Simulation summary

A B dopant on a C site (next to 4 Si) in Ge7Si7C2 (#1) (substituted fraction x = 1/4) was studied in r²SCAN, where its substitutional energy equals -1.09 eV.
Within BEEF-vdW, a Pt dopant on a Ni site in BaNiSnGe2 (#107) (substituted fraction x = 1/5) is found to have a substitutional energy of -0.96 eV.
A Pt dopant on an Ir site in TaMoIr2 (#123) (substituted fraction x = 1/16) was studied in MACE-MPA-0 (machine-learned potential), where its substitutional energy equals -0.24 eV.
Within r²SCAN, Zr substituting for Sr (next to 7 Zn) in Sr4MgZn3 (Pmm2) (1 in 16) is found to have a substitutional energy of 1.34 eV.
A Te dopant on a Se site (5-fold site) in IrIn6Se2S (#1) (substituted fraction x = 1/6) was studied in GGA-PBEsol, where its substitutional energy equals 0.41 eV.
Within r²SCAN, Au substituting for Cu in RbCu4Se3 (P4/mmm) (1 in 16) is found to have a substitutional energy of 0.60 eV.
Within BEEF-vdW, a Zn dopant on an Al site (10-fold site) in LaMn4Al8 (#12) (substituted fraction x = 1/16) (remark: not the ground state; doubtful: it includes the strain energy of another functional's geometry) is found to have a substitutional energy of 0.61 eV.
Within OFR2, Pb substituting for Ir in NbIr3 (Pm-3m) (1 in 24) (remark: doubtful: it includes the strain energy of another functional's geometry) is found to have a substitutional energy of 2.93 eV.
A Ta dopant on a Ge site in A15 niobium-germanium (#223) (substituted fraction x = 1/8) was studied in r²SCAN, where its substitutional energy equals 0.55 eV.
Within HSE, an Al dopant on a Sn site (site 4 of 6) in Sn2GeSi (#6) (substituted fraction x = 1/12) (remark: doubtful: it includes the strain energy of another functional's geometry) is found to have a substitutional energy of 0.18 eV.
Within HSE, a Se dopant on a Te site in La5InTe4 (#87) (substituted fraction x = 1/16) (remark: doubtful: it includes the strain energy of another functional's geometry) is found to have a substitutional energy of -0.57 eV.
A Sn dopant on an As site (next to 3 As, 2 Mo and 1 V) in VMoAs4 (#8) (substituted fraction x = 1/24) was studied in r2SCAN+rVV10+SOC (remark: doubtful: it includes the strain energy of another functional's geometry), where its substitutional energy equals 0.76 eV.
A Pb dopant on an In site (next to 9 In) in CoIn8 (#157) (substituted fraction x = 1/24) was studied in LDA (remark: doubtful: it includes the strain energy of another functional's geometry), where its substitutional energy equals 0.14 eV.
Within HSE, a Pd dopant on an Au site in Ca2PtAu (#123) (substituted fraction x = 1/8) is found to have a substitutional energy of -0.14 eV.
A Hg dopant on an In site (16-fold site) in Cu7In6 (#166) (substituted fraction x = 1/24) was studied in BEEF-vdW (remark: doubtful: it includes the strain energy of another functional's geometry), where its substitutional energy equals 0.44 eV.
A Zn dopant on a Ta site in B-tantala (substituted fraction x = 1/12) was studied in SevenNet-0+D3(BJ) (machine-learned potential), where its substitutional energy equals 10.56 eV.
A Hf dopant on a Sc site in Sc2MoAl3 (#166) (substituted fraction x = 1/16) was studied in rev-vdW-DF2 (remark: doubtful: it includes the strain energy of another functional's geometry), where its substitutional energy equals 0.07 eV.
Within HSE, a Ga dopant on an In site in Ti2In (#63) (substituted fraction x = 1/12) is found to have a substitutional energy of -0.48 eV.
Within GGA-PBEsol, F substituting for O (site 4 of 4) in Sn3GeO8 (Pmmm) (1 in 16) is found to have a substitutional energy of 0.38 eV.
A Ge dopant on a Nb site in niobium diboride (NbB2) (#164) (substituted fraction x = 1/18) was studied in GGA-PBEsol, where its substitutional energy equals 5.12 eV.
A Se dopant on a S site in silver thioarsenate (Ag3AsS4) (#121) (substituted fraction x = 1/32) was studied in LDA (remark: doubtful: it includes the strain energy of another functional's geometry), where its substitutional energy equals 0.30 eV.
Within r2SCAN+rVV10, a Cr dopant on a Fe site in Fe3Ga (#223) (substituted fraction x = 1/24) (remark: doubtful) is found to have a substitutional energy of 0.42 eV.
A Cl dopant on a F site (2-fold site) in CaAg5F8 (#82) (substituted fraction x = 1/16) was studied in HSE, where its substitutional energy equals 0.92 eV.
Cu substituting for Ag in Ag2ZnIn (I4/mmm) (1 in 16) was studied in PET-OMat-S (machine-learned potential), where its substitutional energy equals 0.22 eV.
Within HSE, a Mo dopant on a Nb site (site 1 of 3) in Nb5Ru (#12) (substituted fraction x = 1/20) (remark: doubtful: it includes the strain energy of another functional's geometry) is found to have a substitutional energy of 0.42 eV.
Si substituting for C in MgHf2C (R-3m) (1 in 13) was studied in LDA (remark: doubtful: it includes the strain energy of another functional's geometry), where its substitutional energy equals 2.71 eV.
Cu substituting for Ir in Mo3Ir (Pm-3n) (1 in 8) was studied in PET-MAD-S 1.6 (machine-learned potential), where its substitutional energy equals 1.30 eV.
A Bi dopant on a Te site (next to 3 Au, 1 Sb and 2 Sn) in AuSnSbTe3 (#11) (substituted fraction x = 1/12) was studied in SCAN+rVV10 (remark: doubtful: it includes the strain energy of another functional's geometry), where its substitutional energy equals 0.50 eV.
C substituting for N (site 3 of 4) in HfTi5N6 (P4/mmm) (1 in 24) was studied in r²SCAN (remark: doubtful), where its substitutional energy equals 1.50 eV.
Within GGA-PBEsol, an Au dopant on a Cu site in copper zinc silicon selenide (Cu2ZnSiSe4) (#31) (substituted fraction x = 1/8) is found to have a substitutional energy of 0.75 eV.
A Zn dopant on a Ga site in a sheet of GaBNP (substituted fraction x = 1/8) was studied in LDA (remark: doubtful: it includes the strain energy of another functional's geometry), where its substitutional energy equals 1.32 eV.
A W dopant on a Sc site (next to 3 C) in Sc3GaCN (#164) (substituted fraction x = 1/18) was studied in mBEEF (remark: doubtful: it includes the strain energy of another functional's geometry), where its substitutional energy equals -1.69 eV.